Calculated properties

Formula	Symmetry	Case	Functional	V/N [A^3/atom]
LiZn2AlS4	Pc	-	DFT-r2SCAN	19.6
NbCoAl	Pnma	-	DFT-r2SCAN	14.7
zinc indium aluminum selenide (Zn3InAl5Se12)	C2, No. 5	-	r²SCAN+rVV10	24.3
lithium manganese aluminum oxide (Li3Mn2Al3O8)	R-3m, No. 166	-	r²SCAN+U	9.1
intermetallic Co2Ni2Zn	I4/mmm, No. 139	-	DFT-r2SCAN	11.1
cesium thallium bismuth selenide (Cs2TlBiSe3)	P-1, No. 2	-	r²SCAN+rVV10	38.7
Pb3Th2Zr4N4	P63/mmc	no spin	DFT-r2SCAN	18.8
Pt14Te25	Cm	-	r²SCAN+D4	24.6
mercury tungsten selenide (HgWSe2)	P63/mmc, No. 194	-	r²SCAN+rVV10	22.6
strontium lanthanum aluminum oxide (SrLa3Al4O12)	R-3m, No. 166	-	DFT-r2SCAN	10.9
Cu2Th3S7	P1	-	DFT-r2SCAN	22.8
Th2Co2In	Immm	-	DFT-r2SCAN	21.8